Simulation summary

| crystal | symmetry | system | experimental value | theory | result |
|---|---|---|---|---|---|
| RbVF6 | #166 | - | - | DFT-PBE | D_calc 3.02 g/cc; formation energy with respect to competing phases -172 meV atom⁻¹; cohesive energy (E_coh) 4.52 eV per atom |
| EuMgPBr | #166 | - | - | r2SCAN+rVV10 | D_calc 4.46 g/cc; formation energy with respect to competing phases 30 meV atom⁻¹; cohesive energy (E_coh) 3.88 eV per atom |
| CeBe2C2 | #70 | - | - | DFT-PBE | D_calc 5.93 g/cc; formation energy with respect to competing phases 92 meV atom⁻¹; cohesive energy (E_coh) 5.65 eV per atom; total density of states (TDOS) at E_F 0.51 per eV per atom |
| CaGd2O4 | #227 | - | - | DFT-r2SCAN | D_calc 6.03 g/cc; formation energy with respect to competing phases 78 meV atom⁻¹; cohesive energy (E_coh) 6.57 eV per atom |
| Ti6O | C2/m | - | - | DFT-PBE | D_calc 4.68 g/cc; cohesive energy (E_coh) 5.73 eV per atom; total density of states (TDOS) at E_F 1.03 per eV per atom |
| CsAgCdSe2 | #67 | - | - | r2SCAN+rVV10 | D_calc 5.62 g/cc; formation energy with respect to competing phases 8 meV atom⁻¹; cohesive energy (E_coh) 2.97 eV per atom |
| CdTe | P6422 | - | CdTe (F-43m): density = 5.85 g/cm³ (300 K); CdTe (ZnS type, F-43m): cohesive energy = 99 kcal/mol (atomization enthalpy at 298 K, thermochemical cycle) | DFT-r2SCAN | D_calc 6.34 g/cc; formation energy with respect to competing phases 97 meV atom⁻¹; cohesive energy (E_coh) 2.14 eV per atom |
| ScCoIn2 | Cmcm | no spin | - | DFT-r2SCAN | D_calc 7.32 g/cc; cohesive energy (E_coh) 3.62 eV per atom; total density of states (TDOS) at E_F 0.638 per eV per atom |